Crystal; Space group; Case; Method; Result
SiGe7; Amm2, no. 38; -1% [010] uniaxial strain; Tersoff (force field); "energy difference ΔE with respect to the unstrained lattice 0.984 meV atom⁻¹; stress along the uniaxial loading direction (positive for tension) -1.422 GPa"
21R-carborundum; -; strained +4.5% in shear between [0001] and [1-100]; Vashishta (force field); "energy difference ΔE with respect to the unstrained lattice 8.020 meV atom⁻¹; τ 5.440 GPa"
KBa4Sb3O; I4/mcm, no. 140; -0.75% equibiaxial strain in (010); r2SCAN; "energy difference ΔE with respect to the unstrained lattice 0.700 meV atom⁻¹; mean in-plane stress σ∥ (positive = tensile) -0.415 GPa"
gahnite (zinc aluminate); -; +3% biaxial strain in (001), no Poisson relaxation; MACE-MPA-0 (machine-learned potential); "energy difference ΔE with respect to the unstrained lattice 21.48 meV atom⁻¹; mean in-plane stress σ∥ (positive = tensile) 10.90 GPa"
SrBaHf2O6; P4/mmm, no. 123; +1.6% biaxial strain in (110), no Poisson relaxation; PBE; "energy difference ΔE with respect to the unstrained lattice 8.088 meV atom⁻¹; mean in-plane stress σ∥ (positive = tensile) 5.680 GPa"
In6WO12; R-3, no. 148; +2% [11-20] uniaxial strain, lateral dimensions fixed; r2SCAN; "energy difference ΔE with respect to the unstrained lattice 3.361 meV atom⁻¹; stress along the uniaxial loading direction (positive for tension) 4.782 GPa"
Zn4S3Se; P3m1, no. 156; -1% [0001] uniaxial strain; PET-MAD-S 1.6 (machine-learned potential); "energy difference ΔE with respect to the unstrained lattice 0.705 meV atom⁻¹; stress along the uniaxial loading direction (positive for tension) -1.136 GPa"
SnGeO4; Cmmm, no. 65; strained +1.8% in shear between [001] and [010]; PBEsol; "energy difference ΔE with respect to the unstrained lattice 0.846 meV atom⁻¹; τ 1.379 GPa"
BaSrAl8; Cmmm; +0.8% uniaxial strain along [100]; PBE; "energy difference ΔE with respect to the unstrained lattice 0.409 meV atom⁻¹; stress along the uniaxial loading direction (positive for tension) 0.718 GPa"
MgZnS2; Cm, no. 8; +2.4% equibiaxial strain in (001); PBEsol; "energy difference ΔE with respect to the unstrained lattice 7.681 meV atom⁻¹; mean in-plane stress σ∥ (positive = tensile) 2.660 GPa"
Hf2ZrTiSi4; Pm, no. 6; -1.6% equibiaxial strain in (010); PET-OMAD-S (machine-learned potential); "energy difference ΔE with respect to the unstrained lattice 7.243 meV atom⁻¹; mean in-plane stress σ∥ (positive = tensile) -4.471 GPa"
h-BN; P63/mmc; +1.6% uniaxial strain along [1-100]; rev-vdW-DF2; "energy difference ΔE with respect to the unstrained lattice 5.740 meV atom⁻¹; stress along the uniaxial loading direction (positive for tension) 13.03 GPa"
SnSSe; P63mc, no. 186; +1.6% equibiaxial strain in (0001); PBE+D3(BJ); "energy difference ΔE with respect to the unstrained lattice 4.738 meV atom⁻¹; mean in-plane stress σ∥ (positive = tensile) 1.941 GPa"
Co2PdNi3; P3m1, no. 156; -4.5% equibiaxial strain in (0001); PET-OMat-S (machine-learned potential); "energy difference ΔE with respect to the unstrained lattice 70.89 meV atom⁻¹; mean in-plane stress σ∥ (positive = tensile) -23.96 GPa"
Mg3ZnO4; R3m; -1% biaxial strain in the (0001) plane; PBE; "energy difference ΔE with respect to the unstrained lattice 2.479 meV atom⁻¹; mean in-plane stress σ∥ (positive = tensile) -3.768 GPa"
BaGaGeH; P3m1, no. 156; +3% equibiaxial strain in (11-20); PBE; "energy difference ΔE with respect to the unstrained lattice 10.42 meV atom⁻¹; mean in-plane stress σ∥ (positive = tensile) 2.503 GPa"